Simulation summary

| compound | system | functional | remark | result |
|---|---|---|---|---|
| Ta₃N₅ glass | one H2 molecule, at one cell's bottleneck, in a ring of 4 Ta and 4 N atoms, centred 1.9 Å from the nearest atom of the undisturbed glass, closest contact H to N 1.90 Å | r2SCAN on r2SCAN+rVV10 geometries | not checked against measurements; a learned potential made the glass; bonds of the glass change; for the intact gas, which may also react with the glass | activation energy for permeation, from the gas phase to the top of the easiest path through the glass 1.64 eV; overall diffusion barrier along the optimal minimum-energy path (MEP) through the glass, referenced to the lowest-energy site 1.63 eV |
| HfAl₂O₅ glass | one H2 molecule | r2SCAN on r2SCAN+rVV10 geometries | not checked against measurements; a learned potential made the glass; for the intact gas, which may also react with the glass; may be too low, as a cell with no path isn't counted; in some cells one of the path's saddles is unconfirmed, so the barrier may be too low | median permeation barrier over 4 cells (highest point on the lowest-barrier path through the glass, relative to the free gas) 1.77 eV; activation energy for diffusion, from the most stable site to the top of the easiest path through the glass (median of 4 cells) 1.40 eV |
| LaAlO₃ glass | one Kr atom | rev-vdW-DF2 on r2SCAN+rVV10 geometries | not checked against measurements; a learned potential made the glass; in some cells a lower path may be missing, or what the saddle joins is unconfirmed, or the barrier is only a lower bound for its path | median permeation barrier over 5 cells (highest point on the lowest-barrier path through the glass, relative to the free gas) 4.27 eV |
| amorphous GeS2 | one CH4 molecule, at one cell's bottleneck, centred 2.28 Å from the nearest atom of the undisturbed glass, closest contact H to S 2.67 Å | r2SCAN on r2SCAN+rVV10 geometries | not checked against measurements; a learned potential made the glass; what the saddle joins is unconfirmed; the barrier is only a lower bound for its path; one of the path's saddles is unconfirmed, so the barrier may be too low | activation energy for permeation, from the gas phase to the top of the easiest path through the glass 1.03 eV; overall diffusion barrier along the optimal minimum-energy path (MEP) through the glass, referenced to the lowest-energy site 1.07 eV |
| Si₂₂C₂₂O₃₃H₆₆ supercell representing low-k OSG (SiCOH) with one terminal methyl per Si | one Kr atom | rev-vdW-DF2 on r2SCAN+rVV10 geometries | not checked against measurements; the glass is a bond-switching model; in some cells the gas only turns or shifts at the saddle, or the top is approximate, as no saddle converged, or what the saddle joins is unconfirmed, or the barrier is only a lower bound for its path, or one of the path's saddles is unconfirmed, so the barrier may be too low | median permeation barrier over 5 cells (highest point on the lowest-barrier path through the glass, relative to the free gas) 0.46 eV; activation energy for diffusion, from the most stable site to the top of the easiest path through the glass (median of 5 cells) 0.63 eV |
| amorphous La2Si2O7 | one Ne atom, at one cell's bottleneck, in a ring of 4 La and 4 O atoms, centred 1.61 Å from the nearest atom of the undisturbed glass, closest contact Ne to O 2.23 Å | r2SCAN on r2SCAN+rVV10 geometries | not checked against measurements; a learned potential made the glass; bonds of the glass change | activation energy for permeation, from the gas phase to the top of the easiest path through the glass 1.50 eV; overall diffusion barrier along the optimal minimum-energy path (MEP) through the glass, referenced to the lowest-energy site 1.25 eV |
| amorphous GeSe2 | one NH3 molecule | PBE0-D3(BJ) on r2SCAN+rVV10 geometries | not checked against measurements; a learned potential made the glass; in some cells a lower path may be missing, or the top is approximate, as no saddle converged, or one of the path's saddles is unconfirmed, so the barrier may be too low | median permeation barrier over 5 cells (highest point on the lowest-barrier path through the glass, relative to the free gas) 0.23 eV |
| Sc₂O₃ glass | one Ne atom, at one cell's bottleneck, in a ring of 3 Sc and 3 O atoms, centred 1.8 Å from the nearest atom of the undisturbed glass, closest contact Ne to O 2.15 Å | r2SCAN+rVV10 | not checked against measurements; a learned potential made the glass | activation energy for permeation, from the gas phase to the top of the easiest path through the glass 2.84 eV; overall diffusion barrier along the optimal minimum-energy path (MEP) through the glass, referenced to the lowest-energy site 1.79 eV; ZPE correction to the permeation barrier 0.05 eV |
| amorphous SiBCN (hydrogen content 8 at.%, cell composition Si₂₈B₂₄N₅₄C₈H₁₀) | one NO molecule, at one cell's bottleneck, in a ring of 2 Si, 5 B, 2 C and 5 N atoms, centred 1.23 Å from the nearest atom of the undisturbed glass, closest contact O to H 1.81 Å | r2SCAN on r2SCAN+rVV10 geometries | not checked against measurements; the glass is a bond-switching model; the search can miss sites where the gas takes an electron or reacts; for the intact gas, which may also react with the glass | activation energy for permeation, from the gas phase to the top of the easiest path through the glass 1.67 eV; overall diffusion barrier along the optimal minimum-energy path (MEP) through the glass, referenced to the lowest-energy site 1.83 eV |
| a-SiO₂ (1 OH per 6 Si, Si₃₆O₇₅H₆ supercell) | one NH3 molecule, closest guest–host pair H···O at 2.18 Å, in one cell's bottleneck centred 2.04 Å from the nearest atom of the glass without the guest | r2SCAN on r2SCAN+rVV10 geometries | not checked against measurements; the glass is a bond-switching model; one of the path's saddles is unconfirmed, so the barrier may be too low; a lower path may be missing | activation energy for permeation, from the gas phase to the top of the easiest path through the glass 0.10 eV; overall diffusion barrier along the optimal minimum-energy path (MEP) through the glass, referenced to the lowest-energy site 0.74 eV |
| amorphous SiO_x (x = 1.75) in a supercell of composition Si₄₀O₇₀ | one N2 molecule | PBE0-D3(BJ) on r2SCAN+rVV10 geometries | not checked against measurements; the glass is a bond-switching model | median permeation barrier over 5 cells (highest point on the lowest-barrier path through the glass, relative to the free gas) 1.08 eV; activation energy for diffusion, from the most stable site to the top of the easiest path through the glass (median of 5 cells) 1.40 eV |
| Y₂O₃ glass | one He atom, at one cell's bottleneck, in a ring of 4 Y and 4 O atoms, centred 2.01 Å from the nearest atom of the undisturbed glass, closest contact He to O 2.20 Å | r2SCAN+rVV10 | not checked against measurements; a learned potential made the glass | activation energy for permeation, from the gas phase to the top of the easiest path through the glass 0.66 eV; overall diffusion barrier along the optimal minimum-energy path (MEP) through the glass, referenced to the lowest-energy site 0.52 eV; ZPE correction to the permeation barrier 0.05 eV |
| amorphous GeO2 | one H2 molecule, at one cell's bottleneck, in a ring of 9 Ge and 9 O atoms, centred 2.29 Å from the nearest atom of the undisturbed glass, closest contact H to O 2.42 Å | PBE0-D3(BJ) on r2SCAN+rVV10 geometries | not checked against measurements; a learned potential made the glass; the top is approximate, as no saddle converged | activation energy for permeation, from the gas phase to the top of the easiest path through the glass 0.19 eV; overall diffusion barrier along the optimal minimum-energy path (MEP) through the glass, referenced to the lowest-energy site 0.33 eV |
| amorphous MgAl2O4 | one Kr atom, at one cell's bottleneck, in a ring of 5 Al, 1 Mg and 6 O atoms, centred 1.3 Å from the nearest atom of the undisturbed glass, closest contact Kr to O 2.50 Å | r2SCAN+rVV10 | not checked against measurements; a learned potential made the glass; bonds of the glass change; a lower path may be missing | activation energy for permeation, from the gas phase to the top of the easiest path through the glass 5.67 eV; overall diffusion barrier along the optimal minimum-energy path (MEP) through the glass, referenced to the lowest-energy site 3.58 eV; ZPE correction to the permeation barrier 0.02 eV |
| TiSi₂O₆ glass | one triplet O2 molecule, at one cell's bottleneck, in a ring of 3 Ti, 4 Si and 7 O atoms, centred 1.98 Å from the nearest atom of the undisturbed glass, closest contact O to O 2.39 Å | rev-vdW-DF2 on r2SCAN+rVV10 geometries | not checked against measurements; a learned potential made the glass; the search can miss sites where the gas takes an electron or reacts | activation energy for permeation, from the gas phase to the top of the easiest path through the glass 0.66 eV; overall diffusion barrier along the optimal minimum-energy path (MEP) through the glass, referenced to the lowest-energy site 0.93 eV |
| amorphous As2Se3 | one CH4 molecule | rev-vdW-DF2 on r2SCAN+rVV10 geometries | not checked against measurements; a learned potential made the glass; in some cells one of the path's saddles is unconfirmed, so the barrier may be too low, or a lower path may be missing | median permeation barrier over 5 cells (highest point on the lowest-barrier path through the glass, relative to the free gas) 0.89 eV; activation energy for diffusion, from the most stable site to the top of the easiest path through the glass (median of 5 cells) 0.92 eV |